Calculations on Mg6SSe5 (P3m1) with vdW-DF-cx yield an E_form of -1.4 eV per atom.
With LDA, we obtain for zirconium diselenide (P2_1/c) a volume of 22 Å³/atom.
With PBE, we obtain for TeMoO6 (P4mm) (remark: without LO-TO splitting) an ω_max(Γ) of 915 1/cm.
With PBE+D3(BJ), we obtain for Bi2Pd (I4/mmm) (under uniaxial strain of -2.4% in the [110] direction) a unit-cell parameter a of 3.350 angstrom, a c-axis length of 12.81 angstrom, a density of 12.12 g/cm3, a mean nearest-neighbour distance of 2.934 angstrom, a shortest Bi–neighbor distance in the first coordination shell of 2.934 angstrom and a longest Bi bond length in the first coordination shell of 2.998 angstrom. Experiment gives unstrained Bi2Pd (β, I4/mmm) a = 3.362, c = 12.983 Å and a density of 11.87 g/cm³ (X-ray density).